First-principles data

Ti3NTe in No. 63, titanium-site bismuth (Bi_{Ti}) (site 2 of 2), 1 in every 18 substituted | r²SCAN | lattice constant a 3.380 Å | lattice constant b 12.18 Å | lattice constant c 7.844 Å | mean distance from the doped site to its 2 nearest neighbours 2.743 Å | change in volume per atom 7.314 %